DFT results

Calculations on Cl substituting for Co at the coincidence interface of B20 CoSi(001) with O-terminated α-quartz SiO2(0001) (one solute atom per 1.54 nm², matched at 8:7 surface cells, rotated by 0°, SiO2 strained by 2.9% and 1.8%) with RPBE (remark: not checked against measurements; an idealized interface, with no sites tried inside the SiO2; the partner has distorted; the host has moments that may be an artifact; the interface was relaxed in a higher electronic state; the solute relaxes over 1 Å off that site) yield a segregation energy from a substitutional site in bulk CoSi (negative if bound) (most stable site) of -6.51 eV.
With r2SCAN ΔSCF, we obtain for an O atom (of a hydroxyl; neighbours Zn at 2.12 Å (which has 5 O), Zn at 2.14 Å (4 O), In at 2.25 Å (5 O); H at 0.972 Å; 0.97 Å from the defect) at an O vacancy holding two H (charge +2; as one H on metal and a hydroxyl; the missing O was bonded to 1 In and 3 Zn; nearest metals Zn at 2.0 Å, Zn at 2.3 Å, Zn at 2.4 Å, In at 2.4 Å and Zn at 3.2 Å) in a-InZnO (In:Zn = 1:3) (remark: a learned potential made the glass; without the cell's charged background, about 0.2 eV higher per unit of positive charge) a core-level O 1s binding-energy shift (relative to its element's mean in the defect-free film) of 1.57 eV.